Calculations on C on Si's site near the interface of SiO2 on the polar faces of 4H-SiC (model 3) (1.6 Å into the 4H-SiC from interface 2, the C face, (000-1), of 4H-SiC against SiO2, at a site bonded to 4 C, Fermi level at the VBM of 4H-SiC, against graphite and Si) with HISS (remark: one site in one model; not checked against measurements) yield a formation energy (q = +2) of 1.20 eV, a formation energy (q = +1) of 1.60 eV, a formation energy (q = 0) of 1.86 eV and a formation energy (q = -1) of 6.10 eV. With r2SCAN+rVV10//rev-vdW-DF2, we obtain for adsorbed CF2C(O)CC(CF)O on the Al/Cu-terminated (001) facet of the η2 phase of CuAl (lattice parameters a > c > b) (remark: the same calculation in rev-vdW-DF2 missed its lab check; some starts fell apart, so it may be short-lived) an E_form using H2O, CH4, HF and H2 gases as references of 9.73 eV.